Simulation summary

When a Zn atom (neighbours O at 1.94, 1.98 and 2.03 Å; H at 1.68 Å; nearest metal Zn at 2.90 Å; 1.68 Å from the defect) at an O vacancy holding two H (charge 0; as two H on metals; the missing O was bonded to 4 Zn; nearest metals Zn at 2.0 Å, Zn at 2.1 Å, Zn at 2.4 Å, Zn at 2.8 Å and Zn at 2.9 Å) in amorphous Ga-Zn-O with Ga:Zn = 1:5 is calculated with LAK ΔSCF on r2SCAN geometries (remark: not checked against measurements; a learned potential made the glass; includes a lasting rearrangement of the glass), the Zn 2p chemical shift in binding energy, referenced to the average of all Zn sites in the defect-free film is 0.66 eV.
When a Zn atom (neighbours O at 1.93, 2.03 and 2.32 Å; H at 1.62 Å; nearest metal Zn at 2.79 Å; 1.62 Å from the defect) at interstitial H (charge -1; as H on metal; nearest metals Zn at 1.6 Å, Zn at 1.8 Å, Ga at 2.5 Å, Zn at 3.1 Å and Zn at 3.3 Å) in In-Ga-Zn oxide (amorphous, 1:3:6 metal atomic ratio) is calculated with r2SCAN ΔSCF (remark: not checked against measurements; a learned potential made the glass; usually not the lowest form at this charge; without the cell's charged background, about 0.2 eV higher per unit of positive charge), the Zn 2p chemical shift in binding energy, referenced to the average of all Zn sites in the defect-free film is 0.30 eV.
When a Zn atom (with a share of the trapped electrons; neighbours O at 1.94, 2.03 and 2.03 Å; nearest metal Zn at 2.47 Å; 1.72 Å from the defect) at an O vacancy (charge 0; the missing O was bonded to 5 Zn; nearest metals Zn at 1.7 Å, Zn at 1.8 Å, Zn at 2.0 Å, Zn at 2.1 Å and Zn at 2.5 Å) in amorphous In-Zn-O with In:Zn = 1:2 is calculated with HSE06 ΔSCF on r2SCAN geometries (remark: not checked against measurements; a learned potential made the glass; it may ionize in a larger cell), the Zn 2p chemical shift in binding energy, referenced to the average of all Zn sites in the defect-free film is -0.18 eV.
We ran HSE06 ΔSCF on r2SCAN geometries on a Zn atom (with a share of the trapped electrons; neighbours O at 1.99, 2.03 and 2.18 Å; nearest metal In at 2.72 Å; 1.41 Å from the defect) at an O vacancy (charge 0; the missing O was bonded to 2 In and 2 Zn; nearest metals Zn at 1.4 Å, In at 1.8 Å, Zn at 2.3 Å, In at 3.1 Å and Zn at 3.2 Å) in In-Ga-Zn oxide (amorphous, 1:3:2 metal atomic ratio) (remark: not checked against measurements; a learned potential made the glass) and found that its Zn 2p chemical shift in binding energy, referenced to the average of all Zn sites in the defect-free film is 0.21 eV.
When a Zn atom (neighbours O at 1.89, 1.91 and 1.94 Å; nearest metal Zn at 2.71 Å; 1.85 Å from the defect) at an O vacancy (charge +2; the missing O was bonded to 4 Zn; nearest metals Zn at 1.9 Å, Zn at 1.9 Å, Zn at 2.1 Å, Zn at 2.3 Å and Zn at 3.4 Å) in amorphous In-Zn-O with In:Zn = 1:5 is calculated with HSE06 ΔSCF on r2SCAN geometries (remark: not checked against measurements; a learned potential made the glass; includes a lasting rearrangement of the glass; without the cell's charged background, about 0.2 eV higher per unit of positive charge), the Zn 2p chemical shift in binding energy, referenced to the average of all Zn sites in the defect-free film is 0.91 eV.